Computed values

Calculations on an extra F atom in amorphous TiSi (in one cell, at the highest saddle of the easiest endless path, with nearby atoms Ti 1.97, Si 2.22, Ti 2.33 Å away) with r²SCAN (remark: a learned potential made the glass) yield an imaginary vibrational frequency of F in the fixed host (lowest of three modes) of 173 cm⁻¹, a frequency of the second-lowest of the three fluorine vibrational modes with the host held fixed of 150 cm-1 and a vibrational frequency ν$_{max}$ of F (highest of 3 modes, fixed host) of 388 cm-1.